| Crystal | Symmetry | Case | Functional | Remark | d_min(N–O), q = +5 [Å] | Δr(N) from the lattice site, q = +5 [Å] |
|---|---|---|---|---|---|---|
| bixbyite In2O3 | Ia-3 | N on O's site | DFT-HSE06 | this charge state isn't settled | 1.25 | 2.04 |